First-principles data

Sr2NiCu3Si2 (space group P3m1), (11-20) surface, 8.1 Å film / r²SCAN+rVV10 / surface formation energy 1.28 J/m2
SrCd2 (space group Imma), (1 1 0) slab, 4.3 Å thick film / WC / surface formation energy 0.91 J/m2
MgZn3O4 (space group Cmcm), (0 1 0) slab, 7.8 Å thick film / DFT-PBEsol / surface formation energy 2.63 J/m2
fluorite neptunium dioxide, (1 1 0) slab, 3.8 Å thick film / DFT-HSE06 (remark: doubtful: it includes the strain energy of another functional's geometry) / surface formation energy 1.09 J/m2
LuLaO2 (space group R-3m), (11-20) slab, 10.1 Å thick film / DFT-PBEsol / surface formation energy 1.52 J/m2
Ti5Rh4Pd (space group P4/mmm), (1 0 1) slab, 11.5 Å thick film / DFT-HSE06 (remark: doubtful: it includes the strain energy of another functional's geometry) / surface formation energy 2.06 J/m2
Zr4PtAg (space group P4/mmm), (101) surface, 9.5 Å film / MS-PBEl (remark: doubtful: it includes the strain energy of another functional's geometry) / surface formation energy 1.87 J/m2
Sr2Zr3O8 (space group C2/m), (1 1 0) slab, 5.6 Å thick film / r²SCAN+D3(BJ) / surface formation energy 1.22 J/m2
TiPd5Cu2 (space group I4/mmm), (1 0 0) slab, 5.9 Å thick film / DFT-HSE06 (remark: doubtful: it includes the strain energy of another functional's geometry) / surface formation energy 1.69 J/m2
AuO (space group I41/a), (110) surface, 7.2 Å film / DFT-PBEsol / surface formation energy 0.87 J/m2
Fr2AsOF5 (space group I4mm), (100) surface, 12.7 Å film / DFT-HSE06 / surface formation energy 0.12 J/m2
K3H2F (space group Immm), (1 0 0) slab, 9.7 Å thick film / r²SCAN+rVV10 / surface formation energy 0.43 J/m2
Ta10Nb (space group C2/m), (001) surface, 14.2 Å film / DFT-HSE06 (remark: doubtful: it includes the strain energy of another functional's geometry) / surface formation energy 2.79 J/m2
In3PAs2 (space group P-3m1), (10-10) slab, 10.2 Å thick film / DFT-PBEsol / surface formation energy 0.76 J/m2
AgCuF6 (space group R-3), (10-10) slab, 4.5 Å thick film / DFT-r2SCAN (remark: doubtful) / surface formation energy 0.55 J/m2
Nb2Pt (space group I4/mcm), (101) surface, 10.0 Å film / DFT-HSE06 (remark: doubtful: it includes the strain energy of another functional's geometry) / surface formation energy 2.59 J/m2